First-principles data

crystal; case; functional; remark; length of the new P-O bond in the product [Å]
dried amorphous SiO2, with strained, exposed Si and 1.4 free OH per nm²; reaction O-H* + PH3 → O-PH2* + H2, 1.45 nm² cell; r2SCAN+rVV10; "one patch of a glass that a learned potential made; other bonds change too; the slab has a lower form"; 1.66
amorphous Si2N2O (1.7 NH2/nm², 3.4 OH/nm², 3.4 NH/nm²); reaction O-H* + PCl3 → O-PCl2* + HCl, surface cell area 1.18 nm²; r2SCAN+rVV10; "its edge-sharing tetrahedra may be unusually reactive; one patch of a glass that a learned potential made; the slab has a lower form"; 1.58